1. tetragonal ordered Cs₀.₅Rb₀.₅At (P4/mmm, No. 123): derived from r2SCAN and from the RPA on the volume (on PBEsol's orbitals) RPA contraction 4.8 %